Computed values

crystal	space group	method	result
CaCrO<sub>4</sub>	Cmcm	DFT (r2SCAN)	minimum Cr–O interatomic distance 1.64 Å; minimum Ca–O interatomic distance 2.35 Å
Sr<sub>2</sub>Pt<sub>4</sub>AgSi<sub>3</sub>	P-4m2	DFT (r2SCAN)	minimum Pt–Si interatomic distance 2.35 Å; minimum Pt–Ag interatomic distance 2.64 Å; minimum Sr–Pt interatomic distance 3.25 Å
Y(SH)S	P2<sub>1</sub>/m	DFT (r2SCAN)	minimum H–S interatomic distance 1.34 Å; minimum Y–S interatomic distance 2.73 Å
La3NiGa3Sn2	P-62m	DFT (r2SCAN)	minimum Ni–Ga interatomic distance 2.75 Å; minimum La–Ni interatomic distance 2.83 Å; minimum Ga–Sn interatomic distance 3.08 Å
Ce<sub>3</sub>Cu<sub>4</sub>As<sub>4</sub>O<sub>2</sub>	I4/mmm	DFT (r2SCAN)	minimum Ce–O interatomic distance 2.35 Å; minimum Cu–As interatomic distance 2.42 Å; minimum Ce–As interatomic distance 3.13 Å
KSrNpO4	I4mm	r2SCAN+U	minimum Np–O interatomic distance 2.00 Å; minimum Sr–O interatomic distance 2.45 Å; minimum K–O interatomic distance 2.51 Å
Rh5Sn7	I4mm	DFT (r2SCAN)	minimum Rh–Sn interatomic distance 2.58 Å
TlAg<sub>2</sub>CeBr<sub>6</sub>	R3	r2SCAN+U	minimum Ag–Br interatomic distance 2.87 Å; minimum Ce–Br interatomic distance 2.93 Å; minimum Tl–Br interatomic distance 3.24 Å
AuSb2Se	C2/m	DFT (r2SCAN)	minimum Au–Sb interatomic distance 2.81 Å; minimum Sb–Se interatomic distance 2.99 Å
Sc<sub>4</sub>Nb<sub>2</sub>C<sub>3</sub>Bi<sub>3</sub>	C2/c	DFT (r2SCAN)	minimum Nb–C interatomic distance 2.18 Å; minimum Sc–C interatomic distance 2.30 Å; minimum Sc–Bi interatomic distance 3.09 Å
brannerite PuTi<sub>2</sub>O<sub>6</sub>	-	DFT (r2SCAN)	minimum Ti–O interatomic distance 1.85 Å; minimum Pu–O interatomic distance 2.25 Å
MnPtSbO<sub>6</sub>	Pc	r2SCAN+U	minimum Mn–O interatomic distance 1.92 Å; minimum Pt–O interatomic distance 1.97 Å; minimum Sb–O interatomic distance 1.97 Å
Rb<sub>3</sub>PuF<sub>6</sub>	P2<sub>1</sub>/c	DFT (r2SCAN)	minimum Pu–F interatomic distance 2.27 Å; minimum Rb–F interatomic distance 2.73 Å
RaB2O4	Pbcn	DFT (r2SCAN)	minimum B–O interatomic distance 1.33 Å; minimum Ra–O interatomic distance 2.77 Å
PtAu7Zn4	P-1	DFT (r2SCAN)	minimum Au–Zn interatomic distance 2.58 Å; minimum Pt–Zn interatomic distance 2.59 Å
Sr<sub>2</sub>InBiN	P4/mmm	r2SCAN+rVV10	minimum In–N interatomic distance 2.32 Å; minimum Sr–N interatomic distance 2.64 Å; minimum Sr–Bi interatomic distance 3.51 Å
Ti2C	R-3m	DFT (r2SCAN)	minimum Ti–C interatomic distance 2.11 Å
Sr2Mg4Au3In	P-4m2	DFT (r2SCAN)	minimum Mg–Au interatomic distance 2.68 Å; minimum Mg–In interatomic distance 2.80 Å; minimum Sr–Mg interatomic distance 3.50 Å
K2Na2CeS4	C2/m	r2SCAN+rVV10	minimum Ce–S interatomic distance 2.71 Å; minimum Na–S interatomic distance 2.71 Å; minimum K–S interatomic distance 3.11 Å
Sr<sub>2</sub>PtAuAl<sub>4</sub>	Amm2	DFT (r2SCAN)	minimum Pt–Al interatomic distance 2.54 Å; minimum Au–Al interatomic distance 2.60 Å; minimum Sr–Pt interatomic distance 3.12 Å; minimum Sr–Au interatomic distance 3.17 Å
TlIn<sub>2</sub>GaCl<sub>6</sub>	R3	r2SCAN+rVV10	minimum In–Cl interatomic distance 2.52 Å; minimum Ga–Cl interatomic distance 3.01 Å; minimum Tl–Cl interatomic distance 3.16 Å
alluaudite-type AgCo<sub>3</sub>(HPO<sub>4</sub>)<sub>2</sub>(PO<sub>4</sub>)	-	r2SCAN+U	minimum H–O interatomic distance 1.05 Å; minimum P–O interatomic distance 1.52 Å; minimum Co–O interatomic distance 2.07 Å; minimum Ag–O interatomic distance 2.37 Å
VSbO<sub>2</sub>Br	P2<sub>1</sub>/m	r2SCAN+U	minimum Sb–O interatomic distance 2.03 Å; minimum V–O interatomic distance 2.13 Å; minimum V–Br interatomic distance 2.71 Å
CsKWS<sub>4</sub>	P2<sub>1</sub>/m	r2SCAN+rVV10	minimum W–S interatomic distance 2.19 Å; minimum K–S interatomic distance 3.19 Å; minimum Cs–S interatomic distance 3.55 Å
Ca<sub>6</sub>Al<sub>2</sub>Sb	Immm	DFT (r2SCAN)	nearest-neighbour Al–Al distance 2.56 Å; minimum Ca–Al interatomic distance 3.14 Å; minimum Ca–Sb interatomic distance 3.27 Å
YRhNpO<sub>6</sub>	P-31c	DFT (r2SCAN)	minimum Rh–O interatomic distance 2.03 Å; minimum Np–O interatomic distance 2.08 Å; minimum Y–O interatomic distance 2.28 Å
Ba<sub>3</sub>YZn<sub>4</sub>	P4/mmm	DFT (r2SCAN)	nearest-neighbour Zn–Zn distance 2.80 Å; minimum Y–Zn interatomic distance 3.10 Å; minimum Ba–Zn interatomic distance 3.45 Å
ZrNiAl<sub>5</sub>	P4/mmm	DFT (r2SCAN)	minimum Ni–Al interatomic distance 2.44 Å; nearest-neighbour Al–Al distance 2.62 Å; minimum Zr–Al interatomic distance 2.89 Å
LaMnSi	P4/nmm	DFT (r2SCAN)	minimum Mn–Si interatomic distance 2.56 Å; minimum La–Si interatomic distance 3.15 Å
Sc<sub>2</sub>MgHg	Fm-3m	DFT (r2SCAN)	minimum Sc–Hg interatomic distance 3.05 Å; minimum Sc–Mg interatomic distance 3.05 Å
Na<sub>2</sub>PbHfCl<sub>8</sub>	P2/m	r2SCAN+rVV10	minimum Hf–Cl interatomic distance 2.45 Å; minimum Na–Cl interatomic distance 2.67 Å; minimum Pb–Cl interatomic distance 2.75 Å
NbW<sub>2</sub>B<sub>4</sub>	Immm	DFT (r2SCAN)	nearest-neighbour B–B distance 1.83 Å; minimum W–B interatomic distance 2.31 Å; minimum Nb–B interatomic distance 2.41 Å